Simulation summary

We ran HSE06 hybrid DFT on a 2D sheet of MnSeF [P3m1] (1 layer thick) and found that its density of states within about 0.2 eV of the Fermi level is 0.231 states/eV per atom, its spin polarisation near the Fermi level is 99.65 % and its largest spin moment on one atom is 4.178 μB.